{"compound": "Y2O2BrI", "space_group": "P4mm, tetragonal", "method": "r2SCAN+D3(BJ)-ATM", "remark": "doubtful", "harmonic mean of the directional hole effective masses [m₀]": 0.729}
{"compound": "Al2Si2O7", "space_group": "P21/c, monoclinic", "method": "DFT-r2SCAN", "remark": "doubtful", "harmonic mean of the directional hole effective masses [m₀]": 3.112}
{"compound": "Al7GaN4P4", "space_group": "P1, triclinic", "method": "LMBJ", "remark": "doubtful", "harmonic mean of the directional hole effective masses [m₀]": 0.535}
{"compound": "BaSr2La4O9", "space_group": "R3, rhombohedral", "method": "DFT-r2SCAN", "remark": "doubtful", "harmonic mean of the directional hole effective masses [m₀]": 1.915}